DFT results

glassy InGaZnO<sub>4</sub>, Zn atom (neighbours O at 1.93, 1.99, 2.02 and 2.04 Å; H at 1.67 Å; nearest metal In at 2.95 Å; 1.67 Å from the defect) at interstitial H (charge 0; as H on metal; nearest metals Zn at 1.7 Å, In at 1.9 Å, Ga at 2.8 Å, Zn at 2.8 Å and In at 2.9 Å) / LAK on r2SCAN geometries (remark: a learned potential made the glass; the structure isn't a minimum in HSE06; this form is never the stable one in HSE06) / net s spin on the atom (in its PAW sphere): -0.008 electrons / net p spin on the atom (in its PAW sphere): -0.012 electrons / net d spin on the atom (in its PAW sphere): 0.101 electrons